Calculated properties

Ba2PN3(001) (space group #2), thickness t = 18.8 Å by HSE06 hybrid DFT => theoretical electronic band gap 2.8 eV
LaScP2, (11-20) film, about 12 Å thick (on the ordered crystal's own axes), with Lu for the outermost La by HSE06 hybrid DFT => work function φ 4.2 eV
V2CaSr2O8 (space group #8) by DFT-LDA (remark: doubtful) => direction-averaged hole mass m_h (harmonic mean) 2.352 m0
ZnCo2Y3 (space group #123) by DFT-LDA (remark: doubtful: it includes the strain energy of another functional's geometry) => ΔE_f -0.2 eV/atom